Al1 Ge2 Ni2 Ta1 [I4mm, no. 107]
functional: DFT-HSE06
remark: doubtful: the cell and its end members may not have kept one structure
formation energy referenced to the P4/mmm phases of TaNi2Al3 and TaNi2Ge3: -45.92 meV per atom